Computed values

rev-vdW-DF2//r²SCAN+rVV10 predicts that the reaction Hf(NMe2)4 → C8H23HfN4* + H* (by C-H scission; Hf(NMe2)4 = tetrakis(dimethylamido)hafnium) at a full inhibitor layer of hexafluoroacetylacetone (enol) (bound by Hhfac → C5HO2F6* + ½ H2; 2.7 per nm²) on bare Cu(111) slab (1.48 nm² surface unit cell) (remark: not checked against measurements; the inhibitors move aside, over an unknown barrier) has a transition-state energy referenced to the reactants at infinite separation of 0.59 eV, a ΔE‡ (from the adsorbed state) of 1.09 eV and an E(adsorbed products) − E(separated reactants) of 0.06 eV. HSE06-D3(BJ)//r²SCAN+rVV10 gives the reaction O-[C3H9Si]* + Ru(dmpd)2 → O-Ru(dmpd)* + [C3H9Si]dmpd (Ru(dmpd)2 = bis(2,4-dimethylpentadienyl)ruthenium) at a full inhibitor layer of (dimethylamino)trimethylsilane (bound by SiMe3(NMe2) + H* → SiC3H9* + C2H7N; 0.7 per nm²) on methylated amorphous SiO2 (a model of SiOCH), with 2.8 Si-CH3 and 1.4 OH per nm² (1.45 nm² cell) (remark: not checked against measurements; from a constrained structure, not a true saddle; one patch of a glass that a learned potential made; the slab may have a lower form) a transition-state energy referenced to the reactants at infinite separation of 2.34 eV and a ΔE‡ (from the adsorbed state) of 3.09 eV. optB88-vdW//r²SCAN+rVV10 gives the reaction MoCl5 → MoCl4* + Cl* at a full inhibitor layer of dichlorodimethylsilane (bound by SiMe2Cl2 → SiC2H6* + 2 Cl*; 2.0 per nm²) on bare W(110) slab (1.48 nm² surface unit cell) (remark: not checked against measurements; an unconfirmed saddle; the inhibitors move aside, over an unknown barrier) a transition-state energy referenced to the reactants at infinite separation of -3.07 eV and a change in transition-state energy on inhibition, inhibited minus uninhibited, most favourable site on each surface of 2.93 eV. rev-vdW-DF2//r²SCAN+rVV10 predicts that the reaction AlH3(NMe3) → AlH2(NMe3)* + H* (AlH3(NMe3) = trihydrido(trimethylamine)aluminium) at a full inhibitor layer of aniline (bound by aniline → C6H6N* + ½ H2; 1.9 per nm²), less one molecule per cell, on bare Ru(0001) slab (1.57 nm² surface unit cell) (remark: not checked against measurements) has a transition-state energy referenced to the reactants at infinite separation of -3.62 eV, a ΔE‡ (from the adsorbed state) of 0.10 eV, a change in transition-state energy on inhibition, inhibited minus uninhibited, most favourable site on each surface of 0.37 eV and an E(adsorbed products) − E(separated reactants) of -3.69 eV. r²SCAN+rVV10 predicts that the reaction O-H* + Hf(NMe2)4 → O-Hf(NMe2)3* + HNMe2 (Hf(NMe2)4 = tetrakis(dimethylamido)hafnium) at a full inhibitor layer of (dimethylamino)trimethylsilane (bound by SiMe3(NMe2) + H* → SiC3H9* + C2H7N; 2.0 per nm²), less one molecule per cell, on β-Si₃N₄(0001) with 6.0 × 10¹⁴ cm⁻² OH and 6.0 × 10¹⁴ cm⁻² NH (1.50 nm² surface unit cell) (remark: not checked against measurements; from a constrained structure, not a true saddle; the slab has a lower form) has a transition-state energy referenced to the reactants at infinite separation of -1.19 eV, a ΔE‡ (from the adsorbed state) of 0.17 eV and a change in transition-state energy on inhibition, inhibited minus uninhibited, most favourable site on each surface of -0.24 eV. HSE06-D3(BJ)//r²SCAN+rVV10 predicts that the reaction O-H* + SiMe2(nOct)(NMe2) → O-SiMe2(nOct)* + HNMe2 (SiMe2(nOct)(NMe2) = (dimethylamino)dimethyl(octyl)silane) on amorphous Al₂O₃ surface bearing 7.2 OH groups per nm² (2.22 nm² surface unit cell) (remark: r2SCAN+rVV10 missed its lab check on barriers; a lower path may exist; one patch of a glass that a learned potential made; the slab has a lower form) has a transition-state energy referenced to the reactants at infinite separation of -0.62 eV. rev-vdW-DF2//r²SCAN+rVV10 gives the reaction O-H* + Ru(EtCp)2 → O-Ru(EtCp)* + EtCpH (Ru(EtCp)2 = bis(ethylcyclopentadienyl)ruthenium) at a full inhibitor layer of butylphosphonic acid (bound by BuPO3H2 + OH* → PC4H10O3* + H2O; 3.3 per nm²), less one molecule per cell, on amorphous HfO2 with 6.7 OH per nm² (1.19 nm² cell) (remark: not checked against measurements; an unconfirmed saddle; one patch of a glass that a learned potential made) a transition-state energy referenced to the reactants at infinite separation of 0.76 eV, a ΔE‡ (from the adsorbed state) of 1.93 eV and a change in transition-state energy on inhibition, inhibited minus uninhibited, most favourable site on each surface of -0.06 eV. rev-vdW-DF2//r²SCAN+rVV10 predicts that the reaction MoCl5 → MoCl4* + Cl* at a full inhibitor layer of (dimethylamino)trimethylsilane (bound by SiMe3(NMe2) + H* → SiC3H9* + C2H7N; 3.9 per nm²) on amorphous Ta₂O₅ surface bearing 4.7 OH groups per nm² (1.27 nm² surface unit cell) (remark: not checked against measurements; from a constrained structure, not a true saddle; includes a rearrangement of the surface; one patch of a glass that a learned potential made; the slab has a lower form) has a transition-state energy referenced to the reactants at infinite separation of 2.86 eV and a ΔE‡ (from the adsorbed state) of 3.35 eV. r²SCAN on r²SCAN+rVV10 geometries predicts that the reaction Si-CH3 + HF → Si-F + CH4 of one molecule with one Si-CH3 bond in organosilicate glass (SiCOH) with one methyl group to each Si (modelled as Si22C22O33H66) (mean over 3 typical bonds) (remark: barely checked against measurements; the glass is a bond-switching model; probably about 0.2 eV too low, to judge by coupled cluster on molecules) has a saddle-point energy (isolated molecule + pristine glass taken as zero) of 1.54 eV and an E_act with respect to the molecule's most favorable state next to the bond of 1.92 eV. r²SCAN+rVV10 predicts that the reaction Si-C + H2 → Si-H + H-C of one molecule with one Si-C bond in non-crystalline SiCN hydrogenated to 39 at.% H (cell formula Si₃₆N₂₂C₂₈H₅₄) (at one 1.89 Å Si–C bond selected for a low-energy product, attacked Si coordinated by 1 H, 1 N and 2 C, leaving C by 1 H and 3 Si at 90°, 110° and 146° to that bond) (remark: barely checked against measurements; the glass is a bond-switching model; probably about 0.2 eV too low, to judge by coupled cluster on molecules) has a saddle-point energy (isolated molecule + pristine glass taken as zero) of 2.22 eV and an E_act with respect to the molecule's most favorable state next to the bond of 2.32 eV. r²SCAN+rVV10 predicts that the reaction HfCl4 → HfCl3* + Cl* at a full inhibitor layer of butanethiol (bound by BuSH → C4H9S* + ½ H2; 5.6 per nm²) on pristine TiN(100) (1.78 nm² surface unit cell) (remark: not checked against measurements; from a constrained structure, not a true saddle; the inhibitors move aside, over an unknown barrier; the reference layer relaxed to a lower form; the top may be a constrained point on the way into the layer) has a transition-state energy referenced to the reactants at infinite separation of 2.13 eV, a ΔE‡ (from the adsorbed state) of 2.46 eV and a change in transition-state energy on inhibition, inhibited minus uninhibited, most favourable site on each surface of 4.18 eV. r²SCAN+rVV10 gives the reaction Si-O + HF → Si-F + H-O of one molecule with one Si-O bond in amorphous-phase Si₂N₂O (attack at the Si of one SiO3N1 unit, 1.61 Å bond taken as typical, leaving O shared by 2 Si with a bridging angle of 122°) (remark: barely checked against measurements; a learned potential made the glass; other bonds change too; probably about 0.2 eV too low, to judge by coupled cluster on molecules; the highest of 2 saddles; the attacked bond doesn't fully break) a saddle-point energy (isolated molecule + pristine glass taken as zero) of 1.31 eV and an E_act with respect to the molecule's most favorable state next to the bond of 1.74 eV.